We ran PBE+D3(BJ) on WMoS2Se2 in Cm and found that its effective mass of electrons is 0.55 m0.
We ran LDA on InAlGa2O6 in R3 and found that its effective mass of electrons is 0.26 m0.
When KTlTiF6 in P3m1 is calculated with PBE (remark: doubtful), the effective mass of electrons is 8.96 m0.
We ran LDA on Mo4S3Te4Se in Pm and found that its effective mass of electrons is 0.56 m0.
When an atomically thin sheet of HfZrTiS6 in R3 (N = 2 layers) is calculated with rev-vdW-DF2, the effective mass of electrons is 0.56 m0.
We ran r2SCAN on NaCl-type MgSe and found that its effective mass of electrons is 0.30 m0.
We ran LDA on Al3Ga3As2Sb4 in C222 and found that its effective mass of electrons is 0.06 m0.
We ran PBEsol on CsAg2Cl2Br in P21/m and found that its effective mass of electrons is 0.45 m0.
When an atomically thin sheet of 4H-SnS2 (1-layer-thick film) is calculated with PBE+D3(BJ), the effective mass of electrons is 0.38 m0.
We ran LDA on Cd4STeSe2 in Pm and found that its effective mass of electrons is 0.05 m0.
When CdAsSe3 in R-3 is calculated with rVV10, the effective mass of electrons is 0.12 m0.
When an atomically thin sheet of BN in Fmm2 (N = 3 layers) is calculated with LDA (remark: doubtful: this method may have relaxed the cell to another structure than the given one), the effective mass of electrons is 0.50 m0.
When Sn3Se2S4 in P-1 is calculated with GLLB-SC, the effective mass of electrons is 0.41 m0.
When an atomically thin sheet of ZrMo2O8 in P-3m1 (1-layer-thick film) is calculated with LDA, the effective mass of electrons is 0.62 m0.
We ran vdW-DF-C09 on a sheet of CrOCl in Pmmn (1 layer) and found that its effective mass of electrons is 0.89 m0.
When WMoS4 in Pmmn is calculated with r²SCAN+D3(BJ) (remark: doubtful), the effective mass of electrons is 0.69 m0.
We ran PBEsol on CdInGaS4 in Ama2 and found that its effective mass of electrons is 0.20 m0.
When LuInGaAlO6 in Cm is calculated with r2SCAN, the effective mass of electrons is 0.32 m0.
We ran LDA on Pd2As3P in P1 (remark: doubtful: the gap is so narrow that the bands may be inverted) and found that its effective mass of electrons is 0.23 m0.
We ran PBEsol+D3(BJ) on a sheet of BiSbTe3 in P2/m (1 layer) and found that its effective mass of electrons is 0.10 m0.
When an atomically thin sheet of GaSe in P-6m2 (N = 4 layers) is calculated with PBE+D3, the effective mass of electrons is 0.13 m0.
We ran PBEsol on HgZnSnSe4 in I-4 and found that its effective mass of electrons is 0.09 m0.
We ran optB86b-vdW on an atomically thin sheet of Ga2TeSe in P-3m1 (N = 3 layers) and found that its effective mass of electrons is 0.13 m0.
We ran PBE on TiSi3C4 in P3m1 and found that its effective mass of electrons is 0.99 m0.